* Cu2MgSi2 (I4/mmm): DFT-PBEsol G-modulus 27 GPa, elastic modulus 75 GPa
* Ba2MgO6Te (P-3m1): DFT (r2SCAN) G-modulus 71 GPa, elastic modulus 177 GPa